First-principles data

The reaction H2S(g) → S(surface) + H2(g) on Al(110) surface carrying 1.1 adsorbed sulfur atoms per nm², with no termination before adsorption (0.90 nm² cell) was studied in r²SCAN+rVV10 (remark: this method missed its lab check), where its mean reaction energy (from zero up to this coverage) equals -1.82 eV.
Within r²SCAN+rVV10, the reaction H(surface) + 1/2 Br2(g) → Br(surface) + 1/2 H2(g) on (2×1) Si(100) with H on every dimer atom, one each, after 6.8 nm⁻² of the H is displaced by Br (1.18 nm² cell) (remark: this method missed its lab check on metals) is found to have a mean reaction energy (from zero up to this coverage) of -1.38 eV.